Co2Ir3Zn3 in P-6m2 / r2SCAN / modulus of elasticity in shear: 83 GPa / tensile modulus: 220 GPa
Mo6Ni3GaN2 in P2_1 / r2SCAN / modulus of elasticity in shear: 142 GPa / tensile modulus: 365 GPa
KLi3Nb4O8 in P-3m1 / r2SCAN / modulus of elasticity in shear: 106 GPa / tensile modulus: 261 GPa
LiCuO2 in C2/c / r²SCAN+U / modulus of elasticity in shear: 57 GPa / tensile modulus: 140 GPa
CoAlGeO5 in P-1 / r2SCAN / modulus of elasticity in shear: 137 GPa / tensile modulus: 346 GPa
Zn2Be4SeS5 in Cm / r²SCAN+rVV10 / modulus of elasticity in shear: 53 GPa / tensile modulus: 133 GPa
alpha-Bi2O3 / r2SCAN / modulus of elasticity in shear: 30 GPa / tensile modulus: 77 GPa [measured: Bi2O3 (β (tetragonal)): Young's modulus = 90 GPa (490 nm film on fused quartz, (021) oriented, nanoindentation)]
Cu2WO4 in C2 / r2SCAN / modulus of elasticity in shear: 33 GPa / tensile modulus: 85 GPa
GaAl5O9 in C2/m / r2SCAN / modulus of elasticity in shear: 106 GPa / tensile modulus: 271 GPa
MgWO4 in C2/m / r2SCAN / modulus of elasticity in shear: 28 GPa / tensile modulus: 76 GPa
SiO2 in I-43m / r2SCAN / modulus of elasticity in shear: 24 GPa / tensile modulus: 51 GPa [measured: SiO2 (amorphous, fused quartz): Young's modulus = 73 GPa; SiO2 (amorphous, silica glass): shear modulus = 31.2 GPa]
NaFe4As2 in P42/mnm / r2SCAN / modulus of elasticity in shear: 47 GPa / tensile modulus: 119 GPa
ScHf6TiN10 in Cm / r2SCAN / modulus of elasticity in shear: 142 GPa / tensile modulus: 359 GPa
Pd33Se4 in P4/mmm / r²SCAN+rVV10 / modulus of elasticity in shear: 40 GPa / tensile modulus: 113 GPa
GaHfSe3 in R3m / r²SCAN+rVV10 / modulus of elasticity in shear: 23 GPa / tensile modulus: 58 GPa
Hf5Sn3 in P6_3/mcm / r2SCAN / modulus of elasticity in shear: 53 GPa / tensile modulus: 139 GPa
Sc3Zr6C8 in P1 / LDA / modulus of elasticity in shear: 135 GPa / tensile modulus: 325 GPa
MgZnMoO5 in C2/m / r2SCAN / modulus of elasticity in shear: 29 GPa / tensile modulus: 74 GPa
SrNi4B in P6/mmm / r2SCAN / modulus of elasticity in shear: 59 GPa / tensile modulus: 155 GPa
GeMo7Si16O48 in P2 / r²SCAN+U / modulus of elasticity in shear: 69 GPa / tensile modulus: 174 GPa
CoSn in P63/mmc / r2SCAN / modulus of elasticity in shear: 58 GPa / tensile modulus: 148 GPa
Ca9In10Si12O48 in F222 / r2SCAN / modulus of elasticity in shear: 64 GPa / tensile modulus: 167 GPa
Zr3TiSn4O12 in P1 / r2SCAN / modulus of elasticity in shear: 39 GPa / tensile modulus: 95 GPa
CuAlSi2P4 in I-4 / r2SCAN / modulus of elasticity in shear: 63 GPa / tensile modulus: 156 GPa